DFT results

Calculations on a platinum atom occupying a silicon lattice site in TiSi₂ [No. 63] (Si (4c), 1NN: Si, 2.51 Å) with r²SCAN (remark: not checked against measurements) yield a formation energy above that of the most favorable Pt site, at the Ti-rich extreme where the formation energy of a native defect falls to zero of 0.00 eV, a formation energy above that of the most favorable Pt site, at the Si-rich extreme where the formation energy of a native defect falls to zero of 0.00 eV and a relative formation energy of Pt (most stable site = 0) at chemical potentials midway between the two limits of 0.00 eV.